Calculated properties

crystal; space group; system; functional; remark; result
reaction CHNH* → CH* + NH* on Al-terminated D0₂₃-ZrAl3(110); -; -; harmonic transition-state theory on r2SCAN+rVV10//rev-vdW-DF2; the same calculation in rev-vdW-DF2 missed its lab check on barriers; "log10 of the forward rate coefficient in s⁻¹ at 200 °C 6.0; log10 of the forward rate coefficient in s⁻¹ at 300 °C 7.3; log10 of the forward rate coefficient in s⁻¹ at 400 °C 8.2; log10 of the reverse rate constant in s⁻¹ at 300 °C, per site at unit coverages -4.2"
GB diffusion of Co in the Σ5 (310)[001] symmetric tilt GB of fcc Cu; -; -; r²SCAN; this method missed its lab check; "relative stability of substitutional Co (energy above the lowest-energy Co state there) 0.00 eV; excess energy of the Co_Cu–V_Cu defect complex over the most favorable Co state there 0.69 eV; Co interstitial(cy) energy relative to the Co ground-state configuration there 0.31 eV"
Hf0.5Zr0.5O2:Sr (Pca2₁, 6.25% cation-site substitution, 3.12% of O sites vacant for charge balance); -; (111) thin film, in-plane biaxial strain 0%, one Hf15Zr15Sr2O62 quasirandom supercell, homogeneous ferroelectric switching along the Pbcm path in which O²⁻ penetrates the cation planes; GGA-PBEsol; not checked against measurements; "ferroelectric switching barrier 133.1 meV per formula unit; energy of the switched state relative to the initial state, with the dopant sites unchanged 0.6 meV per formula unit; half of the polarisation reversal 2P_s along the c-axis 62.6 μC cm⁻²"
α-cristobalite SiO2(101) at a hydroxyl coverage of 4.9 nm⁻² (one OH per silanol Si); -; "reaction O-BH2* + H2O → O-BH(OH)* + H2 (co-reactant's ligand exchange; following O-H* + BH3 → O-BH2* + H2; the grafted B is bonded to one O of the surface), slab area 1.63 nm² per cell"; r2SCAN+rVV10; -; "top of the slab's occupied states referenced to vacuum after the step once any gaseous product has left -7.73 eV; E_LUMO of the reacted slab vs. vacuum (any gas-phase product removed) -1.09 eV; reaction-induced change in the cell's outward surface dipole, with any gaseous byproduct removed, relative to the surface before the step 0.47 e Å"
gaseous GeOI2; -; name: diiodooxogermanium; binary-encounter-Bethe (BEB) theory on G0W0 levels//ωB97X-D3(BJ); not checked against measurements; "total electron-impact ionization cross section at 12 eV 0.903 Å²; total electron-impact ionization cross section at 15 eV 3.48 Å²; total electron-impact ionization cross section at 20 eV 7.16 Å²; total electron-impact ionization cross section at 30 eV 11.7 Å²; total electron-impact ionization cross section at 50 eV 14.6 Å²; total electron-impact ionization cross section at 70 eV 14.8 Å²"
4H-SiC; -; Cl_C-H_i pair, quasi-cubic (k) C site, total magnetic moment 1 μB for q = +1 and 0 μB for q = 0, metastable configuration for q = 0; DD-r2SCAN; "depends on the cell's size; such values missed their lab check"; "structural relaxation energy of the q = +1 state from the atomic positions of the q = 0 state 0.54 eV; Huang-Rhys parameter for charge state +1, from the relaxed geometry of charge state 0 9.0; effective harmonic phonon energy of the q = +1 potential energy curve in the +1/0 configuration coordinate diagram 54 meV; structural relaxation energy of the q = 0 state from the atomic positions of the q = +1 state 0.37 eV; Huang-Rhys parameter for charge state 0, from the relaxed geometry of charge state +1 6.0; effective harmonic phonon energy of the q = 0 potential energy curve in the +1/0 configuration coordinate diagram 53 meV"
reaction of H3PO4 with Ti(OH)3–OTi(OH)3 (model compound for TiO2) that cleaves the Ti–O linkage in aqueous solution; -; 1 supplementary explicit water, [etchant] 1 mol/L, the new group coordinating to the metal as the first step; ωB97M-V/SMD//B3LYP-D4; "this method missed its lab check; includes the metal's uptake of water; the metal may hold too few waters; forms with a further bridge, which can be much lower, were left out"; "ΔE_elec of I3 relative to the reactant asymptote, bond intact and a new group other than water on the metal -96.0 kJ/mol; ΔE_elec of TS4 (Ti–O cleavage) vs. separated reactants -84.7 kJ/mol; electronic energy ΔE of the product complex referenced to the free reactants -60.2 kJ/mol"
TiO2 in the rutile structure with 4 Sb in place of Ti and 1 vacant Ti site for every 12 formula units; -; lowest arrangement found, stress-free, space group Pmm2, the ideal rutile cell's axes a ≤ b; r2SCAN+rVV10; "not checked against measurements; the rutile cell can't hold a distortion that may lower it; the cell is polar, so this may be a frozen ferroelectric's response; undoped rutile TiO2 comes out much too soft; includes local shifts around the defects"; ionic polarisation using formal charges 6.3 μC cm⁻²
gaseous Zr(GeH2Cl)Cl3; -; -; ωB97X-D3(BJ); -; molecular dipole moment 2.78 D
cubic C; Fd-3m, No. 227; Al_C-N_C pair, charge-state-specific ground-state geometry; HSE06; a charge isn't stable at this strain; "change in defect formation energy at -2% biaxial strain in the (001) plane, most favorable orientation, charge state +1, Fermi level at the VBM 997 meV; change in defect formation energy at +2% biaxial strain in the (001) plane, most favorable orientation, charge state +1, Fermi level at the VBM -791 meV; strain-induced shift in formation energy for the lowest-energy defect orientation, uniaxial stress along [110], +1% strain, q = +1, E_F = E_VBM -215 meV"
MgZn7Se8; F-43m; Si on Zn's site, an ordered alloy, on the 24g site with 4 Se neighbours at a mean 2.46 Å; HSE06; a further charge may be stable; "maximum stable charge state, q_max 2 e; lowest stable defect charge state 0.00 e"
diamond cubic Si; Fd-3m; C on Si's site next to Sb on Si's site, net spin 0 μB at charge +1 and 1 μB at charge 0; HSE06; "the pair isn't bound at some charges; from an extrapolated curve; such values missed their lab check"; "structural relaxation energy of the q = 0 state from the atomic positions of the q = +1 state 0.24 eV; Huang-Rhys parameter for charge state 0, from the relaxed geometry of charge state +1 12"
amorphous SiO2 with an orthorhombic Hf0.5Zr0.5O2(100) overlayer; -; "Zr atom (bonded to 2 F at 2.04 to 2.15 Å and 5 O at 2.04 to 2.16 Å; bonded to the added F; 1.6 Å into the orthorhombic Hf0.5Zr0.5O2 from the interface) at an O vacancy with added 2 F (charge 0; 0.7 Å into the orthorhombic Hf0.5Zr0.5O2 from the interface) in a stack"; HSE06 ΔSCF; "atoms' shifts narrowly missed their lab check; one small model of the interface; the alloy is an ordered stand-in"; chemical shift of the Zr 3d line relative to its mean in defect-free orthorhombic Hf0.5Zr0.5O2 0.28 eV
gaseous SnH2(NH2)2; -; name: diamidodihydridotin; G0W0@ωB97X-D3(BJ)//ωB97X-D3(BJ); -; vertical ionization energy from occupied level 1 (counted from the HOMO, degenerate levels as one) 9.3 eV
amorphous Ga2O3; -; "metal with the most spin at an O vacancy holding one H (charge 0; with one electron trapped on metals)"; r²SCAN; "not checked against measurements; a learned potential made the glass; this method's Ga and In couplings were 30 to 70% too small in two measured radicals; the isotropic part lacks core polarization; such forms are almost never the stable ones; some sites may ionize in a larger cell"; isotropic ⁶⁹Ga hyperfine coupling (mean over the 8 sites where it's bonded to 4 O) 2675 MHz
one adsorbed B atom on an Al(110) substrate; -; -; r2SCAN+rVV10; this method missed its lab check on barriers; "lowest hopping diffusion barrier 0.713 eV; hopping diffusion barrier along the second easiest direction 1.095 eV"
hexagonal Ru; P6_3/mmc, No. 194; cleavage fracture on a (0001) plane decorated with Zr_Ru substitutional defects, 1 Zr per 4 primitive in-plane unit cells (planar density 3.95 × 10¹⁴ cm⁻²), electrically neutral cell, cleaved between layers initially 2.13 Å apart, Zr on the relaxed fracture surface; r²SCAN; -; work function Φ (of the face with Zr) 4.38 eV
SiCl4(a) → SiCl3(a) + Cl(a) on Si-terminated Mo3Si(110) predosed to a coverage of 8.9 O atoms/nm²; -; cell cross-section 1.35 nm^2; r2SCAN+rVV10//rev-vdW-DF2; "the same calculation in rev-vdW-DF2 missed its lab check on clean surfaces' barriers; the layer has a lower arrangement that the search missed; the layer rearranges into a higher form than its reference, and a lower one may exist; the clean surface's value is doubtful"; transition-state energy relative to that on the clean surface, both referenced to the gas phase 0.92 eV
silicon (001)-2x1 passivated with hydrogen except at the sites involved; -; reaction I* + H* → HI(g) (recombinative desorption) at neighbouring atoms of two dimers in one row (Si-I and Ge-H), slab area 2.36 nm² per cell; r2SCAN+rVV10; its k-points omit Γ, so the gap may be too wide; "pre-reaction HOMO level of the slab relative to E_vac -5.47 eV; lowest unoccupied eigenvalue of the slab prior to the step (E_vac = 0) -3.50 eV; top of the slab's occupied states referenced to vacuum after the step once any gaseous product has left -5.12 eV; E_LUMO of the reacted slab vs. vacuum (any gas-phase product removed) -4.07 eV"
cubic ZrC; Fm-3m, No. 225; vacancy-assisted Ge migration, substitutional on the C site, paired with a C vacancy, chemical potentials limited by the elemental phases or spontaneous vacancy formation, competing compounds neglected; RPBE on r2SCAN geometries; "the same calculation in r2SCAN missed its lab check; diffusion in real samples may be far faster"; "Zr-rich activation energy for diffusion via equilibrium vacancies 2.62 eV; C-rich activation energy for diffusion via equilibrium vacancies 3.50 eV"
non-crystalline In–Ga–Zn oxide with [In]:[Ga]:[Zn] = 1:1:2; -; O atom (bonded to 2 In and 1 Ga at 1.83 to 2.16 Å), no defects, quench #8; r2SCAN with semicore states; "such values missed their lab check; a learned potential made the glass"; ¹⁷O NMR quadrupolar coupling parameter C_Q 4.78 MHz
P at the Ir(111)/TiN(001) coincidence interface; -; area per solute 1.02 nm², supercell with 16:11 surface cells, rotation angle 4.3°, in-plane strains in TiN of 3.6% and 0.3%; r²SCAN; "this method missed its lab check; an idealized interface, with no sites tried inside the TiN"; "Rice-Wang change in work of separation per solute atom, solute on the Ir fracture surface (negative if embrittling) -2.23 eV; change in work of separation per area for cleavage that leaves the solute on iridium -0.35 J/m2"
antipolar orthorhombic ZrO2 (Pbca) with 6.25% of the cations replaced by Sc and 3.12% of the anions by H; -; cell and ions relaxed to zero stress, single Zr30Sc2O62H2 SQS cell; r2SCAN+rVV10; -; "effective number of nearest neighbors of H 3.0; average bond length of H 2.195 Å"
breaking of the Si–N bond by two molecules of aqueous HF in a Si(NH2)F2-N(SiH3)2 cluster representing silicon nitride; -; 3 more waters included explicitly, 1 mol dm⁻³ etchant with its components already associated, proceeds associatively; ωB97M-V/SMD//B3LYP-D4; this method missed its lab check; "ΔE_elec of TS4 (Si–N cleavage) vs. separated reactants -143.6 kJ/mol; electronic energy ΔE of the product complex referenced to the free reactants -196.2 kJ/mol"